Computed values

According to r²SCAN, MnGaAlO₄ (space group Cmcm) (remark: not the ground state) has a largest spin moment on one atom of 4.417 μB.
According to HSE, oxygen incorporated on the carbon sublattice (O_C) in Y₂MnAuC (space group P4/mmm) (1/6 substitution) (remark: doubtful: the result may have an error that comes from the set-up or the analysis) has a largest spin moment on one atom of 3.512 μB.